Calculated properties

At the TASK level, interstitial O near the a-HfO2/a-In3GaZn2O8 interface (in a-In3GaZn2O8, 4.3 Å from interface 2, bonded to 2 In + 2 Zn for q = +2 and 3 In + 1 Zn for q = -2) (remark: one site in one model; a metastable level in HSE06; the glass itself may hold the carrier; the defect moves or rebonds away from this site; the same calculation in HSE06 missed its lab check) shows a trap energy ET − EV for the +1/0 transition, with respect to the a-In3GaZn2O8 valence band of 0.45 eV.
According to TASK, interstitial O near the a-Al2O3/a-In3GaZn2O8 interface (1.5 Å deep in the amorphous Al2O3 measured from interface #2, number of bonds: 2 to O for charge +2 e, 2 to Al and 1 to Ga for charge -2 e) (remark: one site in one model; one charge is only metastable; the glass itself may hold the carrier; not converged with the cell's size; its depth differs with its charge; the same calculation in HSE06 missed its lab check) has a trap energy ET − EV for the +2/+1 transition, with respect to the a-In3GaZn2O8 valence band of -0.68 eV.